alpha-quartz silicon dioxide in P3221, C_{O}–B_{Si} complex, charge 0, spin 1/2, about C1 symmetry, nucleus: O with 1 B at 1.35 Å and 1 Si at 1.61 Å, 2.46 Å from the atom with the most spin by r2SCAN on HSE06 geometries (remark: in a test radical the isotropic part was over 25% off the all-electron value) → isotropic ¹⁷O hyperfine coupling a -23.2 MHz, axial ¹⁷O hyperfine coupling b (A∥ = a + 2b) -2.41 MHz